First-principles data

PET-OMat-S (machine-learned potential) gives Hf7CN6 (R-3m, #166) (+2% biaxial strain in the (0001) plane) an E_strained − E_unstrained of 12.49 meV atom⁻¹ and a half-trace of the in-plane stress tensor (compression negative) of 8.393 GPa. EAM (force field) gives intermetallic TiCo2Ni (P4/mmm, #123) (+1.6% biaxial strain in the (100) plane, other dimensions held) an E_strained − E_unstrained of 5.880 meV atom⁻¹ and a half-trace of the in-plane stress tensor (compression negative) of 4.496 GPa. SevenNet-0 (machine-learned potential) predicts that nickeline (NiAs) (P63/mmc) (-2.4% biaxial strain in the (0001) plane, other dimensions held) has an E_strained − E_unstrained of 16.98 meV atom⁻¹ and a half-trace of the in-plane stress tensor (compression negative) of -8.420 GPa. EAM (force field) predicts that intermetallic CoNiCu2 (Pmm2, #25) (+0.5% uniaxial strain along [001]) has an E_strained − E_unstrained of 0.164 meV atom⁻¹ and an axial stress under uniaxial loading (tensile positive) of 0.908 GPa. SevenNet-0 (machine-learned potential) gives lanthanum cobalt arsenide (LaCo2As2) (I4/mmm, #139) (+3% biaxial strain in the (001) plane, other dimensions held) an E_strained − E_unstrained of 23.09 meV atom⁻¹ and a half-trace of the in-plane stress tensor (compression negative) of 6.610 GPa. PET-MAD-S 1.6 (machine-learned potential) predicts that ordered Sn0.5Si0.5O2 (Pc, #7) (+3% uniaxial strain along [010]) has an E_strained − E_unstrained of 1.148 meV atom⁻¹ and an axial stress under uniaxial loading (tensile positive) of 0.791 GPa. GGA-PBEsol predicts that Si3GeSn2 (Imm2, #44) (-2% uniaxial strain along [010]) has an E_strained − E_unstrained of 3.656 meV atom⁻¹ and an axial stress under uniaxial loading (tensile positive) of -2.301 GPa. PET-OMat-S (machine-learned potential) gives intermetallic MgNd (P4/mmm, #123) (+2% biaxial strain in the (001) plane) an E_strained − E_unstrained of 2.579 meV atom⁻¹ and a half-trace of the in-plane stress tensor (compression negative) of 0.739 GPa. MACE-MPA-0+D3(BJ) (machine-learned potential) predicts that Cu2HgSiSe4 (I-4, #82) (-2.4% biaxial strain in the (001) plane, other dimensions held) has an E_strained − E_unstrained of 12.09 meV atom⁻¹ and a half-trace of the in-plane stress tensor (compression negative) of -3.797 GPa. r²SCAN gives beryllium gallium oxide (BeGa2O4) (P2_1/m, #11) (+2.4% biaxial strain in the (001) plane) an E_strained − E_unstrained of 9.032 meV atom⁻¹ and a half-trace of the in-plane stress tensor (compression negative) of 5.301 GPa. GGA-PBEsol gives Sn2Ge3SSe4 (Cm, #8) (+1% biaxial strain in the (001) plane, other dimensions held) an E_strained − E_unstrained of 1.676 meV atom⁻¹ and a half-trace of the in-plane stress tensor (compression negative) of 1.248 GPa. MACE-MPA-0+D3(BJ) (machine-learned potential) predicts that ilmenite-type MnNiO3 (-1.6% biaxial strain in the (11-20) plane) has an E_strained − E_unstrained of 5.468 meV atom⁻¹ and a half-trace of the in-plane stress tensor (compression negative) of -5.647 GPa.